Formula & Symmetry & System & Method & Mean width of the phonons, as a share of their frequency, at 300 K by the Boltzmann equation in r2SCAN [%] \\
\hline
Au2S & Pn-3m & temperature: 300 & Boltzmann equation in r2SCAN+rVV10 & 13.45 \\